{"formula": "TaBa2O4", "sg": "I4/mmm", "xc": "SevenNet-0 (machine-learned potential)", "Hill-averaged shear modulus G_H [GPa]": 38.37, "Young's modulus (Voigt–Reuss–Hill average) [GPa]": 99.23, "elastic modulus C11 [GPa]": 156.8, "elastic modulus C12 [GPa]": 35.25, "elastic modulus C13 [GPa]": 53.33, "elastic modulus C33 [GPa]": 123.5}
{"formula": "Ag3Ni2Co3", "sg": "Cmmm", "xc": "PET-OMat-S (machine-learned potential)", "Hill-averaged shear modulus G_H [GPa]": 50.38, "Young's modulus (Voigt–Reuss–Hill average) [GPa]": 135.0, "largest normal-mode wavenumber at the simulation cell's Brillouin-zone center [cm⁻¹]": 242.0, "Hill-averaged Poisson ratio": 0.339, "polycrystalline longitudinal sound velocity [km s⁻¹]": 4.661, "polycrystalline shear wave velocity [km s⁻¹]": 2.299}